a-SiO₂ (4.1 OH/nm²), tricarbonyl(2,3-dimethylbutadiene)ruthenium adsorbed on a full inhibitor layer of butylphosphonic acid (bound by BuPO3H2 + OH* → PC4H10O3* + H2O; 3.4 per nm²), 1.45 nm² cell by transition-state theory on r2SCAN+rVV10 (remark: not checked against measurements; one patch of a glass that a learned potential made; the slab has a lower form; with estimated vibrations) -> log10 of the rate coefficient for molecular desorption in s⁻¹ at 150 °C 12.3
clean W(110), tetrakis(dimethylamido)molybdenum adsorbed on a full inhibitor layer of acetic acid (bound by AcOH → C2H3O2* + ½ H2; 7.4 per nm²), 1.48 nm² cell by transition-state theory on optB88-vdW//r2SCAN+rVV10 (remark: not checked against measurements; with estimated vibrations) -> log10 of the rate coefficient for molecular desorption in s⁻¹ at 150 °C 11.4, log10 of the rate coefficient for molecular desorption in s⁻¹ at 250 °C 12.8